First-principles data

Zr3S2Se2Te2 (P-3m1), P-3m1 site ordering, fraction of unlike pairs = 0% by TM (remark: doubtful: it includes the strain energy of another functional's geometry) => ΔE relative to the P3m1 ordered structure (33% unlike pairs) -3.519 meV atom⁻¹